r2SCAN+rVV10 run on InSb2Se (space group Cm) finished: imaginary part of the interband dielectric function at 0.5 eV = 29, imaginary part of the interband dielectric function at 0.75 eV = 32, imaginary part of the interband dielectric function at 1 eV = 22, imaginary part of the interband dielectric function at 1.25 eV = 21, imaginary part of the interband dielectric function at 1.5 eV = 25, imaginary part of the interband dielectric function at 2 eV = 28